Calculated properties

Task: estimate the HSEsol result for an atomically thin sheet of germanium carbide (-0.8% uniaxial strain along a shortest lattice vector).
Answer: electron affinity 2.49 eV

Task: estimate the PET-OMAD-S (machine-learned potential) result for rhombohedral Co3NiSi8 (cobalt nickel silicide) (R-3m) (-2% uniaxial strain along [1-100]).
Answer: energy relative to the unstrained cell 3.573 meV/atom and uniaxial stress, positive in tension -4.492 GPa